Calculated properties

With DFT-HSE06, we obtain for an O monovacancy (VO) in sinoite (N2OSi2) (net spin moment: 0 μB for charge 0, 1 μB for charge -1) a mass-weighted displacement ΔQ between the charge states (0/-1) of 1.34 amu^½ Å and a largest displacement of an atom between the charge states (0/-1) of 0.15 Å.
Calculations on the band of the bend of NH bonded to two Si (the higher in wavenumber of 2 such; one mode per cell) at the reacting site after the step N-H* + SiMe3(NMe2) → N-SiMe3* + HNMe2 on Si(100)-(2×1), with one NH2 and one H on each dimer, and every NH2 on the same side of the row (1.2 nm² cell) with rev-vdW-DF2 (remark: not checked against measurements; the product may have lower forms) yield an infrared intensity (per cell, field normal to the surface) of 35 km/mol.
With rev-vdW-DF2//r2SCAN+rVV10, we obtain for the reaction Hf(tfac)* + Htfac(g) → Hf(tfac)2* + H* (on O) (tfac = trifluoroacetylacetonate) at a top Hf atom (originally bonded to 5 O) on bare a-HfO2 (1.19 nm² slab cell) (remark: not checked against measurements; a state may be metastable; crowded by its periodic images; one patch of a glass that a learned potential made) a reaction energy of the ligand's uptake of -1.39 eV.
Calculations on interstitial Zn in α-Si3N4 [P31c] with r2SCAN with HSE06 band edges (remark: a lower state may be missing) yield a zero phonon line (electron capture at charge +2) of 3.39 eV, a relaxation energy (electron capture at charge +2) of 1.05 eV, a mean phonon energy (electron capture at charge +2) of 64 meV, a lower bound on the Huang Rhys factor (electron capture at charge +2) of 16.6, a classical barrier to nonradiative capture (electron capture at charge +2) of 1.29 eV and an emission width at 300 K (electron capture at charge +2) of 0.66 eV.
Calculations on CH3CH2CH2CH* dissociation to CH3CH2CH2C* + H* on the IrAl(110) surface exposing both Al and Ir with harmonic transition-state theory on RPBE//rev-vdW-DF2 yield a log10 of the forward rate constant in s⁻¹ (200 °C) of 8.1, a log10 of the forward rate constant in s⁻¹ (300 °C) of 9.0, a log10 of the forward rate constant in s⁻¹ (400 °C) of 9.7 and a log10 of the backward rate constant in s⁻¹ (300 °C, per site at unit coverages) of 2.6.
With B3LYP-D4/C-PCM with no outer waters, we obtain for aqueous [MoO2(C4H3O5)(OH)]²⁻ (distorted octahedral, singlet, ligand bound by 1 alcohol O and 2 carboxyl O; ligand, in any protonation state: L-malate) a bond length from Mo to the ligand's alcohol O of 1.943 Å, a shortest bond length from Mo to the ligand's carboxyl O of 2.281 Å, a longest bond length from Mo to the ligand's carboxyl O of 2.287 Å, a bond length from Mo to oxo of 1.723 Å and a bond length from Mo to hydroxide of 1.936 Å.
Calculations on SiO2 [P3121] (α-quartz structure, in compression along [2-1-10], other stresses relaxed) with RPBE (remark: not checked against measurements) yield an ideal compressive strength (first peak of the true stress) of 14.8 GPa and an engineering compressive strain at the peak stress of 20 %.
With PBEsol on HSE06 geometries, we obtain for a P monovacancy (VP) in zinc-blende InP [F-43m, No. 216] (charge +2, spin 1/2, about C3v symmetry, nucleus: P with 4 In at 2.51 to 2.59 Å, 5.05 Å from the atom with the most spin, mean of 3 alike) (remark: this charge is never the stable one; the isotropic part lacks core polarization; in a test radical the isotropic part was over 25% off the all-electron value) an isotropic ³¹P hyperfine coupling a of 2.11 MHz and an axial ³¹P hyperfine coupling b (A∥ = a + 2b) of 5.38 MHz.
With transition-state theory on HSE06-D3(BJ)//r2SCAN+rVV10, we obtain for the reaction [C4H9O3P]H* + MoCl5 → [C4H9O3P]MoCl4* + HCl at a full inhibitor layer of butylphosphonic acid (bound by BuPO3H2 + OH* → PC4H10O3* + H2O; 5.6 per nm²) on Cu2O(100) with bridging OH at an areal density of 5.6/nm², standing in for copper's native oxide (1.43 nm² supercell, gas pressure 10 Pa) (remark: not checked against measurements; from a constrained structure, not a true saddle; its electronic state is in doubt; the adsorbed precursor is ionized, so this holds only at about one per cell; with estimated vibrations) a Arrhenius activation energy of the reaction from the adsorbed state (400 °C) of 4.75 eV and a log10 of the rate constant of the reaction from the adsorbed state in s⁻¹ (400 °C) of -22.5.
With r2SCAN + T-matrix and Boltzmann transport, we obtain for an Al-for-Mg substitution (AlMg) in magnesium oxide (MgO) [Fm-3m, No. 225] (net charge +1 per defect, number density 1 x 10^20/cm^3, scattering by free charge carriers excluded) (remark: this method missed its lab check on dopants that give free carriers; the defect's scattering is probably a little low) a mean phonon-defect scattering rate (2 THz) of 0.039 ns⁻¹, a mean phonon-defect scattering rate (3 THz) of 0.21 ns⁻¹, a mean phonon-defect scattering rate (4 THz) of 0.72 ns⁻¹, a mean phonon-defect scattering rate (6 THz) of 9.7 ns⁻¹, a mean phonon-defect scattering rate (8 THz) of 55 ns⁻¹ and a mean phonon-defect scattering rate (12 THz) of 67 ns⁻¹.
Calculations on an O atom (bonded to 2 In and 1 Ga; 3.03 Å from the defect) at interstitial H (charge -1; as a hydroxyl; nearest metals In at 2.6 Å, In at 2.6 Å, In at 3.2 Å, Ga at 3.3 Å and Zn at 3.7 Å) in amorphous In-Ga-Zn oxide (In:Ga:Zn = 3:1:1) with LAK on r2SCAN geometries (remark: such values missed their lab check; a learned potential made the glass; metals trap two of the electrons, and in HSE06 such forms are almost never as stable as charge +1) yield a quadrupole coupling C_Q of ¹⁷O of 4.91 MHz.
With LAK on r2SCAN geometries, we obtain for an O atom (bonded to 1 In, 1 Ga and 1 Zn; 2.76 Å from the defect) at an O vacancy holding two H (charge 0; as two H on metals; the missing O was bonded to 2 In and 1 Ga; nearest metals In at 2.0 Å, Ga at 2.0 Å, In at 2.9 Å, Ga at 3.6 Å and Ga at 3.9 Å) in InGaZnO4 in the amorphous phase (remark: such values missed their lab check; a learned potential made the glass; includes a lasting rearrangement of the glass) a quadrupole coupling C_Q of ¹⁷O of 4.66 MHz.